Simulation summary

According to HSE06, tetragonal Cu2Mg7O9 (space group I4/mmm) has a volume of 9.4 Å³/atom.

According to r2SCANh, monoclinic ordered Cs0.5Na0.5Sn0.25Si2.75As2.5P0.5 (space group Pm) has a volume of 27.7 Å³/atom.

According to PBEsol, monoclinic CsTi3O6 (space group C2/m) has a volume of 14.4 Å³/atom.

At the HSE06 level, tetragonal GeTaO4F (space group P4/n) shows a volume of 13.9 Å³/atom.

According to r²SCAN, orthorhombic BaLaPd2 (space group Amm2) has a volume of 28.4 Å³/atom.

According to r²SCAN, hexagonal Mn9Bi8 (space group P-6m2) has a volume of 23.7 Å³/atom.

According to r2SCAN+U, LiFeAl4O8 (space group F-43m) has a volume of 9.2 Å³/atom.

According to r²SCAN, tetragonal CaBi2O6 (space group I4/m) has a volume of 17.6 Å³/atom.

According to HSE06+D3, monoclinic HgZn(SH)SCl (space group P2_1/m) has a volume of 20.8 Å³/atom.

At the r²SCAN level, monoclinic Sc2ZrMoN4 (space group P2/c) shows a volume of 11.1 Å³/atom.

At the r2SCAN+rVV10 level, orthorhombic Li4Hg16Zn13Mn2Se32 (space group Cmm2) shows a volume of 25.1 Å³/atom.

At the r²SCAN level, monoclinic Sc2Si2S7 (space group C2) shows a volume of 22.1 Å³/atom.

According to r²SCAN, hexagonal HfTi2O3 (space group P-62m) has a volume of 10.9 Å³/atom.

At the r2SCAN+rVV10 level, rhombohedral Tl3Nb2Se4 (space group R-3m) shows a volume of 25.0 Å³/atom.

At the r2SCAN+rVV10 level, rhombohedral Cu2ReCl6 (space group R-3) shows a volume of 21.2 Å³/atom.

At the r²SCAN level, trigonal ScRh3Ga2 (space group P-3m1) shows a volume of 14.4 Å³/atom.